Simulation summary

According to DFT (PBEsol), molybdenum diffusing along a symmetric Σ3 (111)[1-10] tilt boundary in FCC rhodium (remark: the same calculation in r2SCAN missed its lab check) has an Em of the substitutional Mo–Rh vacancy pair along [1-10] of 2.07 eV and an Em of the substitutional Mo–Rh vacancy pair along [11-2] of 2.07 eV.
At the RPBE level, Mo diffusion along the coincidence interface of Rh(111) with Al-terminated α-Al2O3(0001) (matched at 3:1 surface cells, rotated by 30°, Al2O3 strained by -2.2% and -2.2%) (remark: the same calculation in r2SCAN missed its lab check; an idealized interface; the cell's two interfaces act on each other across the thin layer) shows an Em of the substitutional Mo–Rh vacancy pair along [-101] of 1.79 eV and an Em of the substitutional Mo–Rh vacancy pair along [1-21] of 1.79 eV.